compound  case  functional  remark  result
amorphous In-Zn oxide (In:Zn = 5:1)  In atom (bonded to 5 O at 2.05 to 2.20 Å), defect-free, quenched sample 5  r2SCAN with semicore states  such values missed their lab check, which had only other elements; a learned potential made the glass  quadrupole coupling C_Q of ¹¹⁵In 370 MHz
amorphous mixed oxide of indium, gallium and zinc in the atomic proportions 10:1:1  In atom (bonded to 5 O; to 6 O without the defect; 2.35 Å from the defect) at an O vacancy (charge +2; the missing O was bonded to 2 In and 2 Zn; nearest metals Zn at 2.2 Å, In at 2.3 Å, In at 2.5 Å, Zn at 2.5 Å and In at 3.4 Å)  r²SCAN  such values missed their lab check, which had only other elements; a learned potential made the glass  quadrupole coupling C_Q of ¹¹⁵In 246 MHz; field-gradient asymmetry η 0.86
amorphous mixed oxide of indium, gallium and zinc in the atomic proportions 4:1:1  In atom (bonded to 5 O at 2.04 to 2.19 Å), pristine, quenched model 7  LAK on r2SCAN geometries  such values missed their lab check, which had only other elements; a learned potential made the glass  quadrupole coupling C_Q of ¹¹⁵In 163 MHz
amorphous oxide of In and Zn in the atomic ratio 2:1  In atom (with a share of the trapped electrons; neighbours O at 2.21, 2.22, 2.25 and 2.36 Å; nearest metal Zn at 2.72 Å; 1.84 Å from the defect) at an O vacancy with one H 3.8 Å away (charge -1; as H on metal; the missing O was bonded to 3 In and 1 Zn; the metals nearest to the vacant site are Zn at 1.8 Å, In at 1.8 Å, In at 2.2 Å, Zn at 2.9 Å and In at 3.2 Å)  LAK on r2SCAN geometries  such values missed their lab check, which had only other elements; a learned potential made the glass; it may ionize in a larger cell; metals trap two of the electrons, and in HSE06 such forms are almost never as stable as charge +1  quadrupole coupling C_Q of ¹¹⁵In -329 MHz; field-gradient asymmetry η 0.81